First-principles data

- tetragonal Pd5SeSn in P4/mmm, neutral missing palladium atom (11-fold site), 28-atom cell, from the pure elements: r2SCAN formation energy E_f 0.41 eV
- PbCd5S3Se3 in Cm, neutral S vacancy (next to 2 Cd and 2 Pb), 36-atom cell, from the pure elements: HSE06 formation energy E_f 2.09 eV